DFT results

[r²SCAN] Li2BeO2 (space group I-42d), metal: Li: lower limit of the electrochemical stability window vs. Li = 0.00 V, Li capacity of the first reduction step = 0 mAh/g, upper limit of the electrochemical stability window vs. Li = 2.94 V, Qox (first step, Li extraction) = 488 mAh/g